First-principles data

- SF6 adsorbed on amorphous HfO2 with 6.7 OH per nm², coverage 0.84 per nm², intact: r2SCAN+rVV10 (remark: one small patch, and a learned potential made the glass) d_min(F_ads-Hf_surf) 2.95 Å, largest S-F bond length change, adsorbed minus free molecule 0.012 Å